Calculated properties

crystal, space group, case, method, remark, result
m-hafnium oxide, -, Mn_Hf defect, r2SCAN with HSE06 band edges, a further charge may be stable; this method missed its lab check, highest stable charge q 1 e; lower end of the stable charge-state range -2 e
4H-SiC, P63mc, "Ir on C's site, on the 2a site with 4 Si neighbours at a mean 1.89 Å", HSE, -, "nearest-neighbour Ir–Si distance, charge state +1 2.19 Å; Δr(Ir) from the lattice site, q = +1 0.08 Å; nearest-neighbour Ir–Si distance, charge state 0 2.21 Å; Δr(Ir) from the lattice site, q = 0 0.43 Å; nearest-neighbour Ir–Si distance, charge state -1 2.22 Å; Δr(Ir) from the lattice site, q = -1 0.56 Å"
"bare CoSi2(111), ending in a Si-Co-Si trilayer", -, "surface Si atom (bonded to H, 3 Co and 2 Si; level with the adsorbate-free surface's top heavy atom) beside reacted trisilylamine (split into H7NSi3 (on Co and Si), H (on Co) and H (on Co and Si)), coverage 0.91 per nm²", r2SCAN+rVV10, other products may be lower, r(Si-H) 1.71 Å; minimum bond distance r_min(Si–Co) 2.20 Å; largest bonded Si–Co distance 2.24 Å; d(Si–Si) 2.58 Å
bare Ru(0001) slab, -, "reaction CoCp(CO)2 → C7H4CoO2* + H* (by C-H scission; CoCp(CO)2 = dicarbonyl(cyclopentadienyl)cobalt) at a full inhibitor layer of butanethiol (bound by BuSH → C4H9S* + ½ H2; 5.7 per nm²), 1.57 nm² cell", r2SCAN+rVV10, "not checked against measurements; a higher saddle may lie on the way; an unconfirmed saddle; the inhibitors move aside, over an unknown barrier", "transition-state energy relative to the separated reactants 2.48 eV; activation energy from the adsorbed state 2.88 eV; ΔETS = ETS(with inhibitor) − ETS(without inhibitor), best site on each surface 5.70 eV"
alpha-gallium oxide, "R-3c, rhombohedral", Mo_i defect, DD-RSH-CAM, this charge state isn't settled, "nearest-neighbour Mo–O distance, charge state +2 2.10 Å"
gas-phase reaction Ti(OMe)3(OiPr) → Ti(OMe)2(OiPr) + OMe, -, -, a collision-limit estimate on ωB97M-V//PBE0-D3(BJ), "not checked against measurements; unsure, as CCSD(T) disagrees", common logarithm of an upper bound on the high-pressure-limit rate constant in s⁻¹ at 200 °C -21.1; common logarithm of an upper bound on the high-pressure-limit rate constant in s⁻¹ at 300 °C -13.8; common logarithm of an upper bound on the high-pressure-limit rate constant in s⁻¹ at 400 °C -8.8
cubic Pb3Y, "Pm-3m, cubic", r2SCAN structure, LAK + Boltzmann transport with a constant mean free path, the same calculation in r2SCAN missed its lab check, single-band carrier concentration at 295 K from the absolute value of the mean RH 3.83 ×10²² cm⁻³; Hall mobility per nanometre of carrier mean free path (T = 295 K) 1.62 cm² V⁻¹ s⁻¹
a-In–Ga–Zn–O with cation ratio In:Ga:Zn = 2:2:1, -, "O atom (bonded to 1 In, 1 Ga and 1 Zn; 2.83 Å from the defect) at interstitial H (charge -1; as H on metal; nearest metals Ga at 1.7 Å, Zn at 1.8 Å, Zn at 2.7 Å, Ga at 3.0 Å and Ga at 3.1 Å)", LAK on r2SCAN geometries, such values missed their lab check; a learned potential made the glass; usually not the lowest form at this charge, ¹⁷O QCC (C_Q) 4.33 MHz
a-In–Ga–Zn–O with cation ratio In:Ga:Zn = 3:1:2, -, "Zn atom (bonded to 4 O; to 5 O without the defect; 3.58 Å from the defect) at an O vacancy holding two H (charge 0; as two H on metals; the missing O was bonded to 1 In, 1 Ga and 2 Zn; nearest metals Zn at 1.9 Å, Ga at 1.9 Å, Zn at 2.2 Å, In at 2.8 Å and Ga at 3.4 Å)", LAK on r2SCAN geometries, such values missed their lab check; a learned potential made the glass, ⁶⁷Zn NQCC (C_Q) 17.1 MHz
cubic cobalt aluminide, "Pm-3m, cubic", "freestanding [100]-oriented nanowire, 0.78 nm in diameter,, 12 atoms per repeat, as Al6Co6, 300 K, current along the wire", RPBE on rescaled PBEsol geometries, not checked against measurements, ballistic conductance 6.93 G₀; ballistic Landauer conductance per cross-sectional area G/A 1.08 ×10¹⁵ S/m²; (G_bal/A)/(G_bal/A)_bulk 2.32; fraction of bulk conductivity at the same constant scattering time 1.80
SiHF adsorbed on Mo(111), -, -, rev-vdW-DF2, "some starts fell apart, so it may be short-lived", total net Bader charge summed over the adsorbate atoms -0.73 e; change in work function due to adsorption of one adsorbate per 1.2 nm² 0.19 eV; upper end of the adsorbate's harmonic vibrational spectrum 1315 cm^-1
a-In–Ga–Zn–O with cation ratio In:Ga:Zn = 1:1:4, -, "Ga atom (neighbours O at 1.79, 1.87, 1.87 and 1.90 Å; nearest metal Ga at 3.03 Å; 4.38 Å from the defect) at an O vacancy (charge +1; the missing O was bonded to 1 In, 1 Ga and 2 Zn; nearest metals Ga at 1.8 Å, Zn at 2.2 Å, In at 2.5 Å, Zn at 2.6 Å and Zn at 3.2 Å)", LAK on r2SCAN geometries, not checked against measurements; a learned potential made the glass; the isotropic part lacks core polarization; this form is never the stable one in HSE06, a_iso for ⁶⁹Ga 107 MHz; smallest-magnitude principal value of the ⁶⁹Ga hyperfine tensor 101 MHz; intermediate-magnitude principal value of the ⁶⁹Ga hyperfine tensor 102 MHz; ⁶⁹Ga HFC tensor principal value of greatest magnitude 117 MHz
a-Si3N4 with an areal density of 4.3 per nm² for NH2 and 4.3 per nm² for NH, -, "reaction N-H* + HfCl4 → N-HfCl3* + HCl, 1.16 nm² cell", rev-vdW-DF2//r2SCAN+rVV10, not checked against measurements; its edge-sharing tetrahedra may be unusually reactive; one patch of a glass that a learned potential made; the slab has a lower form, energy of the adsorbed products relative to the separated reactants -1.08 eV; energy of the separated products relative to the separated reactants -0.64 eV; ΔE_des (gaseous product) 0.44 eV
amorphous In-Ga-Zn oxide (In:Ga:Zn = 2:3:1), -, "Zn atom (bonded to 5 O; to 6 O without the defect; 2.47 Å from the defect) at interstitial H (charge +1; as a hydroxyl; nearest metals Ga at 2.4 Å, In at 2.4 Å, Zn at 2.5 Å, Ga at 2.6 Å and Ga at 2.9 Å)", LAK on r2SCAN geometries, such values missed their lab check; a learned potential made the glass, ⁶⁷Zn NQCC (C_Q) -19.0 MHz
F-loss channel forming SiF3OSiF2⁻ in DEA to gaseous (SiF3)2O, -, parent molecule: hexafluorodisiloxane, ωB97M-V//ωB97X-D3(BJ), not checked against measurements, thermodynamic threshold energy at 0 K 4.16 eV
HfCp2Me2 adsorbed on amorphous SiO2 with 2.1 OSiMe3 and 2.1 OH per nm², -, "coverage 0.69 per nm², intact", r2SCAN+rVV10, "not checked against measurements; one small patch, and a learned potential made the glass; the surface is metastable, as it has a lower form", binding energy to the surface (negative if bound) -0.83 eV
hydroxylated α-Al2O3(0001) (15.3 bridging OH/nm²), -, "band of the O-H stretch of OH bonded to two Al (the lower in wavenumber of 2 such; 4 modes per cell) at the reacting site before the step O-H* + HfI4 → O-HfI3* + HI, 1.4 nm² cell", GGA-PBEsol, not checked against measurements, surface-normal component of the infrared intensity per cell 28 km/mol
amorphous Ga-Zn-O with Ga:Zn = 1:1, -, "Ga atom (neighbours O at 1.75, 1.83 and 1.83 Å; nearest metal Zn at 2.66 Å; 2.08 Å from the defect) at an O vacancy holding one H (charge 0; as H on metal; the missing O was bonded to 2 Ga and 2 Zn; nearest metals Zn at 1.9 Å, Ga at 2.1 Å, Ga at 2.1 Å, Zn at 2.3 Å and Zn at 3.2 Å)", r²SCAN, not checked against measurements; a learned potential made the glass; this method's Ga and In couplings were 30 to 70% too small in two measured radicals; the isotropic part lacks core polarization; this form is never the stable one in HSE06, a_iso for ⁶⁹Ga 388 MHz; smallest-magnitude principal value of the ⁶⁹Ga hyperfine tensor 334 MHz; intermediate-magnitude principal value of the ⁶⁹Ga hyperfine tensor 336 MHz; ⁶⁹Ga HFC tensor principal value of greatest magnitude 493 MHz
gas-phase reaction e + TaCl3Br → TaCl3 + Br⁺ + 2e, -, -, PBE0-D3(BJ)//ωB97X-D3(BJ), "not checked against measurements; includes a large, rough spin-orbit shift; a ground state's spin is unsure", thermodynamic threshold energy at 0 K 15.52 eV
zinc-blende SiGe, -, "Pt_Si defect, an ordered alloy, net spin 1 μB at charge -1 and 0 μB at charge -2", DD-r2SCAN, the same atoms are lower as another defect; the spin is unsure; such values missed their lab check, "E_opt (vertical), electron photoionization to the conduction band from charge -2 0.16 eV; Eem^vert (h⁺ capture, initial q = -2) 0.94 eV"
hydroxylated m-ZrO2(-111) with 4.5 bridging OH/nm², -, "reaction hexyne → C6H10* (in which its C bonds to the surface's O; hexyne = 3-hexyne), 1.33 nm² cell, gas at 10 Pa", transition-state theory on r2SCAN+rVV10, "this method missed its lab check on sticking probabilities; the product can fall back, so it assumes a further step that takes 1 s; with estimated vibrations", "log10 of the net rate per site in s⁻¹ at 150 °C, ignoring competing reactions -10.5; log10 of the net rate per site in s⁻¹ at 250 °C, ignoring competing reactions -11.4; log10 of the net rate per site in s⁻¹ at 350 °C, ignoring competing reactions -12.0; log10 of the net rate per site in s⁻¹ at 450 °C, ignoring competing reactions -12.4"
"polar orthorhombic (Pca21) Hf0.5Zr0.5O2 with Al on 3.12% of the cation sites, Sc on 3.12% of the cation sites and compensating vacancies on 1.56% of the O sites", -, "stress-free, one quasi-random Hf15Zr15AlScO63 cell", DFT-LDA, not checked against measurements, average high-frequency dielectric constant ε∞ 5.23
amorphous HfO2 between TiN(001) electrodes with 5.2 more O per nm², -, N atom (bonded to 5 Ti at 2.04 to 2.17 Å; in the electrode's outer plane) in a stack, PBEsol ΔSCF on r2SCAN geometries, "atoms' shifts narrowly missed their lab check; one small model of the interface; the stack has a lower, rebuilt form", "EB(N 1s) relative to EF, calibrated to one measured peak 396.64 eV; XPS binding-energy shift of N 1s referenced to the average line in the electrode's interior -0.86 eV; ΔEB(N 1s, initial state) relative to the electrode interior mean -0.75 eV; final-state effect on the nitrogen 1s binding energy relative to the average inside the electrode -0.11 eV"
amorphous Ga-Zn-O with Ga:Zn = 1:5, -, "Zn atom (neighbours O at 1.90, 1.95 and 2.00 Å; nearest metal Zn at 2.85 Å; 2.21 Å from the defect) at an O vacancy (charge +1; the missing O was bonded to 2 Ga and 1 Zn; nearest metals Ga at 1.6 Å, Ga at 1.9 Å, Zn at 2.2 Å, Zn at 3.0 Å and Zn at 3.4 Å)", r²SCAN, not checked against measurements; a learned potential made the glass; the structure isn't a minimum in HSE06; the isotropic part lacks core polarization; this form is never the stable one in HSE06, isotropic HFCC of ⁶⁷Zn -6.0 MHz; ⁶⁷Zn hyperfine principal value (smallest in magnitude) -2.3 MHz; ⁶⁷Zn hyperfine tensor eigenvalue of second-largest magnitude -7.6 MHz; zinc-67 principal hyperfine parameter A of largest magnitude -8.2 MHz